* V4Cr5(110) surface [I4/mmm, #139], 18.3 Å thick film: HISS density of states within about 0.2 eV of the Fermi energy 0.600 states/eV per atom
* GdCuO3 [Pnma, #62]: r2SCAN (remark: without LO-TO splitting) highest Γ-point phonon frequency 625 1/cm